Calculated properties

compound	symmetry	case	functional	remark	result
Sr$_{3}$Sc$_{2}$O$_{5}$Te	P4/mmm, no. 123	-	the study of doping limits (r2SCAN+rVV10, against HSE06's band edges)	-	p-type doping limit relative to the valence band maximum -0.22 eV; n-type dopability limit below the conduction-band minimum (CBM) 0.28 eV
Hf$_{2}$N$_{2}$Te	P$\bar{3}$m1, no. 164	-	r2SCAN	-	volume 16 A^3/atom
YAsO$_{4}$ (yttrium arsenate)	P2$_{1}$/c, no. 14	carriers: electrons	HSE06	-	smallest HSE06 direct gap between the first and second conduction bands near the band edge (up to 5 eV) 0.93 eV
CuAl$_{2}$O$_{4}$ (copper aluminate)	P4$_{1}$22, no. 91	-	r2SCAN+U	-	maximum local magnetic moment 0.72 μ_B; saturation magnetization 0.00 T; ferromagnetic stabilization energy relative to the lowest competing magnetic order -14 meV per magnetic atom
Li$_{3}$Nb$_{16}$O$_{32}$(1$\bar{1}$2) surface	P$\bar{1}$, no. 2	-	RPBE	-	RPBE molecular adsorption energy of N$_{2}$ -0.53 eV
PtIn(10$\bar{1}$0) surface	P6$_{3}$/mmc, no. 194	-	the study of adsorption in HSE06 (starting from r2SCAN's structures)	-	hybrid-DFT (HSE06) adsorption energy for *H -0.42 eV; hybrid-DFT (HSE06) adsorption energy for *S 0.15 eV; HSE06 adsorption energy of H relative to that of S -0.57 eV
Y$_{2}$Co$_{2}$O$_{7}$	Fd$\bar{3}$m, no. 227	-	HSE06	-	theoretical bandgap energy 2.1 eV
Y7AmB16	P6/mmm	-	r2SCAN	-	maximum local magnetic moment 5.80 μ_B; saturation magnetization 0.00 T; absolute value of the spin polarization at E$_{F}$ 0.00 %; ferromagnetic stabilization energy relative to the lowest competing magnetic order -29 meV per magnetic atom
Hf$_{15}$Ti$_{47}$TaSi	Pm, no. 6	-	r2SCAN	-	bulk modulus B 116 GPa
Si$_{5}$B$_{11}$C$_{5}$P$_{11}$(101) surface	Pmm2, no. 25	-	r2SCAN+rVV10	may be polar	E$_{surf}$ 3.1 J m⁻²
CsWS$_{3}$(001) surface	C2/m, no. 12	-	r2SCAN+rVV10	-	valence band maximum below the vacuum level 4.8 eV
β-silver iodide	P6$_{3}$mc, no. 186	-	DD-RSH-CAM with spin-orbit coupling	-	theoretical minimum direct energy gap less the fundamental gap with the dielectric-dependent range-separated hybrid DD-RSH-CAM 0.00 eV
LiYH$_{4}$	P2/c, no. 13	-	HSE06	-	theoretical smallest direct band-gap energy E$_{g}$,dir 3.23 eV; theoretical energy gap including spin-orbit interaction 2.53 eV
In$_{2}$Ge$_{2}$O$_{7}$ (indium germanate)	P2$_{1}$/c, no. 14	-	r2SCAN+rVV10	-	bulk modulus B 137 GPa
Sc$_{2}$Ni$_{2}$In	P4/mbm, no. 127	-	r2SCAN	-	volume 17 A^3/atom
K$_{2}$Ba$_{2}$O$_{3}$	R$\bar{3}$m, no. 166	-	r2SCAN+rVV10	-	crystallographic density D$_{x}$ 4.55 g/cm^3; decomposition energy (negative if stable) 36 meV/atom; E$_{coh}$ per atom 4.22 eV/atom